InClF2 in Cmcm, No. 63 | HSE06+D3 | V/N 18.4 Å^3/atom
KTcO3 in Pm-3m | r²SCAN+rVV10 | maximum on-site magnetic moment 0.69 μ_B | volume magnetization μ_0M 0.00 T | spin polarization ratio at the Fermi energy (absolute value) 0.00 % | energy of the lowest non-ferromagnetic order relative to the ferromagnetic state -29 meV per magnetic atom
CuMn2AlO6 in P-1, No. 2 | r²SCAN+U (remark: the magnetic order is undecided) | maximum on-site magnetic moment 3.27 μ_B | volume magnetization μ_0M 0.00 T | energy of the lowest non-ferromagnetic order relative to the ferromagnetic state 0.0 meV per magnetic atom
SrSmInS4 in Pnma, No. 62 | r²SCAN+rVV10 (remark: 4f moments left out) | net spin moment 0.00 Bohr magnetons per atom
LiPdIn2 in Fm-3m, No. 225, (3 3 1) slab | r²SCAN+rVV10 | workfunction 4.03 eV
Li2LaAlTe4 in I-42m, No. 121 | the study of doping limits (r²SCAN+rVV10, against HSE06's band edges) | n-type Fermi-level limit below E_C 0.48 eV
RhIrGe2 in Pmn2_1, No. 31 | DFT-r2SCAN | net spin moment 0.00 Bohr magnetons per atom
AgCu2O4 in P2_1/c, No. 14 | DFT-r2SCAN | heat of formation -0.48 eV/atom
Y11AgNb3ReO28 in P1, No. 1 | DD-r²SCANH with spin-orbit coupling | calculated energy band gap 2.43 eV
RaMo6O12 in I4/m, No. 87, (1 0 0) slab | DFT-r2SCAN (remark: on (100), next to Mo and O) | r2SCAN final-state (FS) energy of H2 split into neighbouring adsorbates -0.79 eV
YOsIr in Amm2 | DFT-r2SCAN | shear modulus of elasticity 74 GPa | Young's modulus E 200 GPa
CsNi2Si2 in I4/mmm, No. 139 | DFT-r2SCAN | K_0 36 GPa
Na17BaMg18RhBi17 in Cm, No. 8 | r²SCAN+rVV10 | V/N 28.4 Å^3/atom
Hf3NiPt2 in Pnma, No. 62 | DFT-r2SCAN | theoretical density 15.28 g/cc | energy above the convex hull of competing phases 38 meV atom⁻¹ | E_coh 6.79 eV/atom | density of states at the Fermi energy 0.67 per eV per atom
CaMnAlO4 in Pc, No. 7 | r²SCAN+U | calculated E_g^dir 1.22 eV
TlAgMgCdSe4 in P-42c, neutral Ag vacancy | DFT-r2SCAN | net magnetic moment of the vacancy supercell relative to the pristine supercell 0.00 μ_B
Sc3Fe5Co in P-3m1, (11-21) surface | DFT-r2SCAN | surface energy σ 2.25 J m⁻²
NaAgF2 in R-3m, Cd on Ag's site | r²SCAN, against HSE06's band edges | acceptor charge transition level referenced to the VBM 3.37 eV
Cd4Al6Te13 in I-43m, No. 217 | HSE06+D3 | heat of formation -0.29 eV/atom
MgIr2PtGe2 in Pnma, No. 62, (0 0 1) slab | DFT-r2SCAN | surface energy σ 1.14 J m⁻²
orthorhombic Gd2Si2O7 in Pnma, No. 62 | DFT-HSE06 | calculated energy band gap 6.91 eV
CsYSe2 in R-3m | the study of doping limits (r²SCAN+rVV10, against HSE06's band edges) | p-type doping limit above the VBM -0.53 eV | n-type Fermi-level limit below E_C -1.08 eV
BiAl(BO3)2 in R-3 | DD-RSH-CAM with spin-orbit coupling | calculated energy band gap 5.77 eV
Li6Hg3Al4SiS14 in P3, No. 143, (0001) slab | DFT-r2SCAN | surface energy σ 0.44 J m⁻²